Calculated properties

Cl substitution for Si at the (101) TB in MnP-type NiSi, Γ = 1/1.01 atoms/nm² by DFT (PBEsol) (remark: not checked against measurements) → E_seg at the most stable segregation site, relative to a substitutional site in bulk NiSi (negative if bound) -0.51 eV